LDA run on germanium monosulfide (Amm2, no. 38) finished: average DOS within approximately ±0.4 eV of the Fermi level = 0.085 states/eV per atom
GGA-PBEsol run on Co₅Pd₂Ni (R3m, no. 160), Al_Co defect (site 2 of 5), 5% Al finished: average DOS within approximately ±0.4 eV of the Fermi level = 1.121 states/eV per atom, spin polarization around the Fermi energy = -63.70 %, largest on-site spin moment = 1.818 μB